First-principles data

## Ru(0001), with a quarter layer of O in hcp hollows (2×2), N atom (bonded to H and 2 C, and to Ru of the surface) of intact adsorbed HNEtMe, coverage 0.99 per nm²
r²SCAN on r²SCAN+rVV10 geometries results
Bader effective charge of nitrogen in the ground state: -1.12 e
Q_Bader of N (final state, incl. core-hole charge): -1.19 e
Bader electron gain ΔN of the adsorbate in response to core ionization (overestimates the transferred charge): 0.38

## bare Ir(111), N atom (bonded to 2 H and C, and to Ir of the surface) of intact adsorbed MeNH2, coverage 0.98 per nm²
r²SCAN on r²SCAN+rVV10 geometries results
Bader effective charge of nitrogen in the ground state: -1.13 e
Q_Bader of N (final state, incl. core-hole charge): -1.27 e
Bader electron gain ΔN of the adsorbate in response to core ionization (overestimates the transferred charge): 0.48

## wurtzite AlN [P63mc], Ge on Al's site next to Hf on Al's site, charge 0
r2SCAN meta-GGA results
net atomic charge from Bader analysis for one N atom 2.0 Å from the center of the defect: -2.17 e
net atomic charge from Bader analysis for one N atom 2.2 Å from the center of the defect: -2.20 e
net atomic charge from Bader analysis for one N atom 2.5 Å from the center of the defect: -2.22 e
net atomic charge from Bader analysis for one N atom 2.6 Å from the center of the defect: -2.23 e
average partial charge from Bader analysis of 2 aluminum atoms 2.8 Å away from the defect center: 2.41 e
net atomic charge from Bader analysis for one Al atom 2.9 Å from the center of the defect: 2.41 e

## GaN(10-10) (clean surface), surface N atom (bonded to 3 Ga, and to Al of the adsorbate; 0.1 Å above the adsorbate-free surface's top heavy atom) beside intact adsorbed AlMe3, coverage 1.01 per nm²
r²SCAN on r²SCAN+rVV10 geometries results
remark: partly dissociated, with a bond stretched by over 18%; at best metastable, as a reacted form is lower
Bader effective charge of nitrogen in the ground state: -1.78 e
Q_Bader of N (final state, incl. core-hole charge): -1.45 e

## bare β-Si3N4(0001), surface N atom (bonded to 2 Si, and to Ru of the adsorbate; 0.2 Å below the adsorbate-free surface's top heavy atom) beside intact adsorbed RuCp2, coverage 0.67 per nm²
r²SCAN on r²SCAN+rVV10 geometries results
remark: the surface is metastable, as it has a lower form; partly dissociated, with a bond stretched by over 18%
Bader effective charge of nitrogen in the ground state: -2.05 e
Q_Bader of N (final state, incl. core-hole charge): -1.62 e

## hydroxylated monoclinic HfO2 (001) facet with 7.6 μ-OH groups per nm², N atom (in C8H26N4Zr; bonded to H, 2 C and Zr; donating an H bond to O; one of 2 alike) of reacted Zr(NMe2)4 (turned into C8H26N4Zr (with H2 from the slab, on O)), coverage 0.95 per nm²
r²SCAN on r²SCAN+rVV10 geometries results
remark: other products may be lower
Bader effective charge of nitrogen in the ground state: -1.23 e
Q_Bader of N (final state, incl. core-hole charge): -1.23 e
Bader electron gain ΔN of the adsorbate in response to core ionization (overestimates the transferred charge): 0.14
difference between the highest and lowest initial-state N 1s shifts of like atoms: 0.27 eV

## clean Mo(110) surface, N atom (in C2H6NSi; bonded to 2 C and Si) of reacted SiH3(NMe2) (split into C2H6NSi (on Mo) and 3 × H (on Mo)), coverage 0.89 per nm²
r²SCAN on r²SCAN+rVV10 geometries results
remark: other products may be lower
Bader effective charge of nitrogen in the ground state: -1.59 e
Q_Bader of N (final state, incl. core-hole charge): -1.35 e
Bader electron gain ΔN of the adsorbate in response to core ionization (overestimates the transferred charge): 0.76

## additional N atom in a-W4N, in one cell, at the most stable site, with nearby atoms W 2.03, W 2.03, W 2.04, W 2.23, W 2.31 Å away
r2SCAN meta-GGA results
remark: a learned potential made the glass
AIM charge of N: -1.48 e
N partial volume (approx.): 6.8 Å3
largest single-atom displacement in the host matrix (species: N): 1.31 Å

## h-boron nitride [P6_3/mmc], H-vacancy pair (H_{i}–V_{B}), at the measured lattice, charge -2
r2SCAN meta-GGA results
net atomic charge from Bader analysis for one N atom 3.1 Å from the center of the defect: -2.21 e
net atomic charge from Bader analysis for one B atom 3.3 Å from the center of the defect: 2.21 e
net atomic charge from Bader analysis for one N atom 4.0 Å from the center of the defect: -2.20 e
net atomic charge from Bader analysis for one N atom 4.1 Å from the center of the defect: -2.20 e

## additional N atom in a-Ru70Ta30, in one cell, at the highest saddle of the easiest endless path, with nearby atoms Ru 1.97, Ru 2.00, Ru 2.01, Ru 2.09, Ta 2.13, Ta 2.59 Å away
r2SCAN meta-GGA results
remark: a learned potential made the glass
AIM charge of N: -1.21 e
N partial volume (approx.): 6.5 Å3
largest single-atom displacement in the host matrix (species: Ta): 0.32 Å

## clean anatase TiO2(101), N atom (in C4H12HfN2; bonded to 2 C and Hf) of the adsorbed product of the step Hf(NMe2)3* → Hf(NMe2)2* + NMe2* (earlier: Hf(NMe2)4 dissociates at its bond to NMe2), coverage 0.86 per nm²
r²SCAN on r²SCAN+rVV10 geometries results
remark: the product may have lower forms
Bader effective charge of nitrogen in the ground state: -1.32 e
Q_Bader of N (final state, incl. core-hole charge): -1.21 e
Bader electron gain ΔN of the adsorbate in response to core ionization (overestimates the transferred charge): 0.26

## ruthenia (RuO2) [P4_2/mnm], interstitial N atom (N_{i}), most stable site, N takes a site of O and pushes that atom out, N next to 1 O, host O displaced off the lattice sites
r2SCAN meta-GGA results
remark: run without spin, though r2SCAN would give the crystal moments
partial charge on nitrogen from Bader analysis: -0.24 e
QTAIM atomic basin volume of N: 8.2 Å3

## amorphous SiO2 surface with F at an areal density of 4.1 atoms/nm², N atom (bonded to 2 C and Hf; N-C 1.45 to 1.46 Å, N-Hf 2.09 Å) of intact adsorbed HfCp(NMe2)3, coverage 0.69 per nm²
r²SCAN on r²SCAN+rVV10 geometries results
remark: one small patch, and a learned potential made the glass; the surface is metastable, as it has a lower form
Bader effective charge of nitrogen in the ground state: -1.27 e
Q_Bader of N (final state, incl. core-hole charge): -1.20 e
Bader electron gain ΔN of the adsorbate in response to core ionization (overestimates the transferred charge): 0.09

## clean Si(100)-p(2×2) with buckled dimers, N atom (in C2H6N; bonded to 2 C, and to Si of the surface) of the adsorbed product of the step Ti(NMe2)4 → Ti(NMe2)3* + NMe2*, coverage 0.85 per nm²
r²SCAN on r²SCAN+rVV10 geometries results
remark: the product may have lower forms
Bader effective charge of nitrogen in the ground state: -1.54 e
Q_Bader of N (final state, incl. core-hole charge): -1.35 e
Bader electron gain ΔN of the adsorbate in response to core ionization (overestimates the transferred charge): 0.20